DFT results

When a C atom (in C2H5O; bonded to 2 H, O and C) of reacted Si(OEt)4 (split into C6H15O3Si (on Hf and O) and C2H5O (on Hf)) on HfO$_2$(001) (monoclinic, clean surface) (coverage 0.95 per nm²) is calculated with r2SCAN ΔSCF on r2SCAN+rVV10 geometries (remark: its lab check passed, but had no case like this; the surface is metastable, as it has a lower form; other products may be lower), the C 1s binding energy (referenced to the vacuum level of the adsorbate-free surface, calibrated to one measured line) is 291.80 eV.
We ran r2SCAN ΔSCF on r2SCAN+rVV10 geometries on a C atom (bonded to 3 H and C; 2.3 Å above the adsorbate-free surface's top heavy atom) of intact adsorbed SiH2(NEt2)2 on bare β-Si$_3$N$_4$ (0001) surface (coverage 0.67 per nm²) (remark: its lab check passed, but had no case like this; the surface is metastable, as it has a lower form; partly dissociated, with a bond stretched by over 18%; at best metastable, as a reacted form is lower) and found that its C 1s binding energy (referenced to the vacuum level of the adsorbate-free surface, calibrated to one measured line) is 289.93 eV.
When a C atom (in C3H8N; bonded to 2 H, C and N) of the adsorbed product of the step Hf(NEtMe)4 → Hf(NEtMe)3* + NEtMe* on bare α-quartz SiO2(0001), closed by siloxane bridges (coverage 0.70 per nm²) is calculated with HSE06 ΔSCF on r2SCAN+rVV10 geometries (remark: its lab check passed, but had no case like this; the product may have lower forms), the C 1s binding energy (referenced to the vacuum level of the adsorbate-free surface, calibrated to one measured line) is 291.70 eV.